First-principles data

- bare Co(0001), W atom (in C4O4W; bonded to 4 C, and to 3 Co of the surface) of the adsorbed product of the step W(CO)5* → W(CO)4* + CO* (earlier: W(CO)6 dissociates at its bond to CO), coverage 1.19 per nm²: r2SCAN+rVV10 (remark: the product may have lower forms) minimum bond distance r_min(W–C) 1.98 Å, max. W-C bond distance 2.09 Å, length of the shortest bond from tungsten to surface cobalt 2.53 Å, max. W-Co bond length (adsorbate-substrate) 2.60 Å, height relative to the topmost heavy atom of the surface before adsorption 2.1 Å